Calculated properties

formula & space group & method & remark & enthalpy of formation [eV/atom] \\
\hline
NbMoCo$_6$ & P-6m2, no. 187 & DFT-PBEsol & - & -0.17 \\
GeSi$_3$O$_8$ & P321, no. 150 & revTPSS & doubtful: it includes the strain energy of another functional's geometry & -2.48 \\